crystal & space group & method & result \\
\hline
YCa₂ & P3̄m1 & DFT-r2SCAN & rms Fermi velocity 2.47 10⁵ m/s; plasma frequency along the a axis 2.22 eV; ωp,b 2.22 eV; plasma frequency ωp along c 2.31 eV \\
NiYCa₂ & Cmcm & DFT-r2SCAN & rms Fermi velocity 3.50 10⁵ m/s; plasma frequency along the a axis 2.94 eV; ωp,b 2.42 eV; plasma frequency ωp along c 3.05 eV \\
Al₄GaZn₃ & R3̄m & DFT-r2SCAN & rms Fermi velocity 13.26 10⁵ m/s; plasma frequency along the a axis 9.97 eV; ωp,b 9.97 eV; plasma frequency ωp along c 10.50 eV \\
Ga₈Cu₂La & I4/mmm & DFT-r2SCAN & rms Fermi velocity 8.45 10⁵ m/s; plasma frequency along the a axis 5.48 eV; ωp,b 5.48 eV; plasma frequency ωp along c 4.05 eV \\
Ca2Ta2O6F & Fd-3m & DFT-r2SCAN & rms Fermi velocity 1.01 10⁵ m/s; plasma frequency along the a axis 0.50 eV; ωp,b 0.50 eV; plasma frequency ωp along c 0.50 eV \\
Au4Sb3 & R-3m & DFT-r2SCAN & rms Fermi velocity 11.12 10⁵ m/s; plasma frequency along the a axis 8.33 eV; ωp,b 8.33 eV; plasma frequency ωp along c 7.43 eV \\
Rh4Si3As & Cmc21 & DFT-r2SCAN & rms Fermi velocity 5.43 10⁵ m/s; plasma frequency along the a axis 4.90 eV; ωp,b 1.68 eV; plasma frequency ωp along c 1.61 eV \\
HfTaC2 & I41/amd & DFT-r2SCAN & rms Fermi velocity 7.76 10⁵ m/s; plasma frequency along the a axis 6.52 eV; ωp,b 6.52 eV; plasma frequency ωp along c 5.04 eV \\
YScTi & P63/mmc & DFT-r2SCAN & rms Fermi velocity 1.62 10⁵ m/s; plasma frequency along the a axis 1.92 eV; ωp,b 1.92 eV; plasma frequency ωp along c 0.89 eV \\
Al₄Si & I4/m & DFT-r2SCAN & rms Fermi velocity 13.99 10⁵ m/s; plasma frequency along the a axis 11.39 eV; ωp,b 11.39 eV; plasma frequency ωp along c 11.30 eV \\
Au₂LiGe & Fm3̄m & DFT-r2SCAN & rms Fermi velocity 9.42 10⁵ m/s; plasma frequency along the a axis 5.60 eV; ωp,b 5.60 eV; plasma frequency ωp along c 5.60 eV \\
Sb₄Te₅ & P3̄m1 & DFT-r2SCAN & rms Fermi velocity 9.27 10⁵ m/s; plasma frequency along the a axis 6.49 eV; ωp,b 6.49 eV; plasma frequency ωp along c 5.02 eV \\
InAu₃Ag₃ & Ama2 & DFT-r2SCAN & rms Fermi velocity 10.96 10⁵ m/s \\
Y₃S₄ & Pm3̄m & DFT-r2SCAN & rms Fermi velocity 8.21 10⁵ m/s; plasma frequency along the a axis 3.87 eV; ωp,b 3.87 eV; plasma frequency ωp along c 3.87 eV \\
W₃Hf & Immm & DFT-r2SCAN & rms Fermi velocity 5.49 10⁵ m/s; plasma frequency along the a axis 6.21 eV; ωp,b 5.93 eV; plasma frequency ωp along c 4.90 eV \\
InMg₂N & P6₃/mmc & DFT-r2SCAN & rms Fermi velocity 7.75 10⁵ m/s; plasma frequency along the a axis 5.80 eV; ωp,b 5.80 eV; plasma frequency ωp along c 2.03 eV \\
Sc2AsSe & P4/mmm & DFT-r2SCAN & rms Fermi velocity 6.64 10⁵ m/s; plasma frequency along the a axis 4.57 eV; ωp,b 4.57 eV; plasma frequency ωp along c 4.75 eV \\